First-principles data

MACE-MPA-0+D3(BJ) (machine-learned potential) predicts that an I_Te center in tetradymite (Bi2STe2) in No. 166 (1 in 14) has a substitution energy of -0.5 eV.
vdW-DF3-opt2 predicts that a Sc_Mo center in MoS2Te2W in No. 11 (1 in 4) (remark: doubtful: it includes the strain energy of another functional's geometry) has a substitution energy of -1.4 eV.
r2SCAN meta-GGA gives In substituting for Ga (4-fold site) in Ga2Al4N3P3 in P3m1 (1 in 8) a substitution energy of 1.3 eV.
DFT (PBEsol) predicts that Fe substituting for Ni (8-fold site) in Ti3Ni4 in R-3 (1 in 16) has a substitution energy of 0.0 eV.
SevenNet-l3i5 (machine-learned potential) predicts that an In_Ga center (site 8 of 8) in AsGa2Sb in No. 1 (1 in 16) has a substitution energy of 0.1 eV.
r2SCAN meta-GGA predicts that an Ir_Ge center (10-fold site) in Ge3Nb5 in No. 69 (1 in 12) (remark: doubtful) has a substitution energy of 0.7 eV.
r2SCAN+rVV10 gives As substituting for Se (site 3 of 3) in Nb2W2S5Se3 in P1 (1 in 6) a substitution energy of 1.6 eV.
DFT (PBEsol) predicts that a Cd_Y center in F5SrY in No. 15 (1 in 4) has a substitution energy of 10.9 eV.
HSE06 hybrid DFT predicts that a Ti_Zr center in AlAu2Zr3 in No. 227 (1 in 12) has a substitution energy of 0.5 eV.
r2SCAN+SOC predicts that an Y_Sc center (14-fold site) in Cu2GaPtSc4 in No. 166 (1 in 16) (remark: doubtful: it includes the strain energy of another functional's geometry) has a substitution energy of 0.3 eV.
WC gives a S_As center in As3HSr5 in No. 193 (1 in 12) (remark: doubtful: it includes the strain energy of another functional's geometry) a substitution energy of -0.5 eV.
DFT (PBEsol) predicts that an Au_Pt center in Ca3Ga4Pt2 in No. 12 (1 in 6) has a substitution energy of 0.5 eV.